initially unpassivated aluminum (111) surface with fluorine adsorbed to an areal density of 3.6 atoms/nm², reaction HF(g) → F(surface) + 1/2 H2(g), surface unit cell of 0.83 nm² / rev-vdW-DF2//r²SCAN+rVV10 (remark: r2SCAN+rVV10 missed its lab check; a rebuilt layer, which a real surface needn't reach) / mean ΔE_rxn from zero up to this coverage -1.52 eV
initially unpassivated gold (100) surface with bromine adsorbed to an areal density of 0.7 atoms/nm², reaction Br(g) → Br(surface), surface unit cell of 1.34 nm² / RPBE//r²SCAN+rVV10 (remark: r2SCAN+rVV10 missed its lab check) / mean ΔE_rxn from zero up to this coverage -1.93 eV
hydroxylated (111) surface of MgO bearing 13.1 bridging OH groups per nm², following replacement of 3.3 of these groups per nm² with chlorine, reaction OH(surface) + HCl(g) → Cl(surface) + H2O(g), surface unit cell of 0.92 nm² / rev-vdW-DF2//r²SCAN+rVV10 (remark: not checked against measurements) / mean ΔE_rxn from zero up to this coverage -0.18 eV / incremental reaction energy, averaged from 1.1 per nm² up to this coverage -0.10 eV
Br-substituted hydroxylated β-Ga₂O₃(010) (8.7 OH/nm² replaced, out of 5.8 terminal and 5.8 bridging OH/nm²), reaction OH(surface) + 1/2 Br2(g) → Br(surface) + 1/2 O2(g) + 1/2 H2(g), surface unit cell of 1.37 nm² / HSE06//r²SCAN+rVV10 (remark: not checked against measurements; a rebuilt layer, which a real surface needn't reach) / mean ΔE_rxn from zero up to this coverage 1.85 eV
rearranged fluorinated monoclinic HfO₂(-111) with surface F, after 2-for-1 replacement of oxygen by fluorine (0.8 O replaced per nm²), reaction O(surface) + F2(g) → 2 F(surface) + 1/2 O2(g), surface unit cell of 1.31 nm² / rev-vdW-DF2//r²SCAN+rVV10 (remark: not checked against measurements; a rebuilt layer, which a real surface needn't reach) / mean ΔE_rxn from zero up to this coverage -4.11 eV
F-exchanged Si(110):H (one H per top Si atom) with 2.4 H per nm² converted to F, reaction H(surface) + HF(g) → F(surface) + H2(g), surface unit cell of 1.25 nm² / RPBE//r²SCAN+rVV10 (remark: r2SCAN+rVV10 missed its lab check on metals) / mean ΔE_rxn from zero up to this coverage -0.84 eV / incremental reaction energy, averaged from 0.8 per nm² up to this coverage -0.83 eV
initially bare bixbyite In2O3(111), after replacing 3.4 O per nm² by 2 F each, reaction O(surface) + 2 HF(g) → 2 F(surface) + H2O(g), 1.78 nm² cell / RPBE//r²SCAN+rVV10 (remark: not checked against measurements; a rebuilt layer, which a real surface needn't reach) / mean ΔE_rxn from zero up to this coverage -1.26 eV / incremental reaction energy, averaged from 1.7 per nm² up to this coverage -0.82 eV
initially unpassivated copper (110) surface with nitrogen adsorbed to an areal density of 5.6 atoms/nm², reaction N(g) → N(surface), surface unit cell of 0.72 nm² / rev-vdW-DF2//r²SCAN+rVV10 (remark: r2SCAN+rVV10 missed its lab check; a rebuilt layer, which a real surface needn't reach) / mean ΔE_rxn from zero up to this coverage -4.57 eV
siloxane-bridged (0001) surface of α-quartz SiO₂, initially bare, after substitution of 2 F for each of 7.0 O atoms per nm², reaction O(surface) + F2(g) → 2 F(surface) + 1/2 O2(g), surface unit cell of 1.44 nm² / rev-vdW-DF2//r²SCAN+rVV10 (remark: not checked against measurements; a rebuilt layer, which a real surface needn't reach) / mean ΔE_rxn from zero up to this coverage -4.30 eV
RuAl (110) surface, bare before adsorption, with 4.0 × 10¹⁴ S atoms/cm² adsorbed, reaction S(g) → S(surface), surface unit cell of 1.00 nm² / r²SCAN+rVV10 (remark: this method missed its lab check; r2SCAN+rVV10's magnetism here may be an artefact) / mean ΔE_rxn from zero up to this coverage -5.62 eV
AlN(10-10), with one OH on each top Al and one H on each top N, after adsorbing 1.1 HF per nm², reaction HF(g) → HF(surface, split or whole), surface unit cell of 0.93 nm² / rev-vdW-DF2//r²SCAN+rVV10 (remark: not checked against measurements; a rebuilt layer, which a real surface needn't reach; the starting surface has a lower form) / mean ΔE_rxn from zero up to this coverage -2.37 eV
clean p(2×2)-reconstructed Ge(100) surface with asymmetric (buckled) dimers after uptake of 3.1 O atoms/nm², reaction O(g) → O(surface), surface unit cell of 1.28 nm² / RPBE//r²SCAN+rVV10 (remark: r2SCAN+rVV10 missed its lab check on metals; a rebuilt layer, which a real surface needn't reach) / mean ΔE_rxn from zero up to this coverage -5.14 eV
initially unpassivated tungsten (110) surface with oxygen adsorbed to an areal density of 14.2 atoms/nm², reaction 1/2 O2(g) → O(surface), surface unit cell of 0.85 nm² / r²SCAN+rVV10 (remark: this method missed its lab check) / mean ΔE_rxn from zero up to this coverage -4.24 eV / incremental reaction energy, averaged from 10.6 per nm² up to this coverage -3.78 eV
rearranged NH₂- and NH-terminated amorphous Si₃N₄ surface in which 0.9 NH₂ groups per nm² have been replaced by chlorine, reaction NH2(surface) + HCl(g) → Cl(surface) + NH3(g), surface unit cell of 1.16 nm² / HSE06//r²SCAN+rVV10 (remark: not checked against measurements; its edge-sharing tetrahedra may be unusually reactive; one patch of a glass that a learned potential made) / mean ΔE_rxn from zero up to this coverage -0.57 eV
restructured fluorinated (10-10)-oriented wurtzite ZnO surface with F, after exchanging 3.0 × 10¹⁴ O atoms/cm² for 2 F apiece, reaction O(surface) + F2(g) → 2 F(surface) + 1/2 O2(g), surface unit cell of 1.34 nm² / r²SCAN+rVV10 (remark: not checked against measurements; a rebuilt layer, which a real surface needn't reach) / mean ΔE_rxn from zero up to this coverage -4.73 eV
initially bare anatase TiO₂(101) surface at an adsorbed HCl coverage of 2.6 nm⁻², reaction HCl(g) → HCl(surface, split or whole), surface unit cell of 1.16 nm² / RPBE//r²SCAN+rVV10 (remark: not checked against measurements) / mean ΔE_rxn from zero up to this coverage -0.46 eV / incremental reaction energy, averaged from 1.7 per nm² up to this coverage -0.48 eV
initially unpassivated iridium (111) surface with bromine adsorbed to an areal density of 1.3 atoms/nm², reaction Br(g) → Br(surface), surface unit cell of 0.76 nm² / r²SCAN+rVV10 (remark: this method missed its lab check) / mean ΔE_rxn from zero up to this coverage -3.27 eV
initially unpassivated ruthenium (0001) surface with chlorine adsorbed to an areal density of 15.9 atoms/nm², reaction 1/2 Cl2(g) → Cl(surface), surface unit cell of 0.76 nm² / rev-vdW-DF2//r²SCAN+rVV10 (remark: r2SCAN+rVV10 missed its lab check; a rebuilt layer, which a real surface needn't reach) / mean ΔE_rxn from zero up to this coverage -1.40 eV / incremental reaction energy, averaged from 11.9 per nm² up to this coverage -0.09 eV
InP(110) slab with 8.2 HCl per nm² adsorbed on its originally bare surface, reaction HCl(g) → HCl(surface, split or whole), surface unit cell of 1.47 nm² / RPBE//r²SCAN+rVV10 (remark: r2SCAN+rVV10 missed its lab check on metals; a rebuilt layer, which a real surface needn't reach) / mean ΔE_rxn from zero up to this coverage -0.63 eV / incremental reaction energy, averaged from 6.1 per nm² up to this coverage -0.10 eV
MoS₂ nanosheet one layer thick, carrying 2.9 Cl adatoms per square nanometre, reaction HCl(g) → Cl(surface) + 1/2 H2(g), surface unit cell of 1.40 nm² / RPBE//r²SCAN+rVV10 (remark: not checked against measurements; a rebuilt layer, which a real surface needn't reach; this coverage is unstable against its neighbours, or a lower structure was missed) / mean ΔE_rxn from zero up to this coverage 1.67 eV
initially bare CoSi2(111), ending in a Si-Co-Si trilayer, after adsorbing 3.6 H per nm², reaction H(g) → H(surface), surface unit cell of 1.10 nm² / r²SCAN+rVV10 (remark: not checked against measurements) / mean ΔE_rxn from zero up to this coverage -2.99 eV
NiAl (110) surface, bare before adsorption, with 17.3 × 10¹⁴ Cl atoms/cm² adsorbed, reaction 1/2 Cl2(g) → Cl(surface), surface unit cell of 0.92 nm² / RPBE//r²SCAN+rVV10 (remark: r2SCAN+rVV10 missed its lab check; a rebuilt layer, which a real surface needn't reach) / mean ΔE_rxn from zero up to this coverage -1.41 eV / incremental reaction energy, averaged from 13.0 per nm² up to this coverage -1.15 eV